C<sub>4</sub>H<sub>5</sub>BK<sub>2</sub>O<sub>7</sub> (P2<sub>1</sub>2<sub>1</sub>2<sub>1</sub>)
functional: HSE06
calculated energy band gap: 5.33 eV

Ti6TaMo2 (C2/m)
functional: r²SCAN
width of the hyperbolic region: 0.00 eV
average imaginary part of the interband relative permittivity (800–2500 nm): 46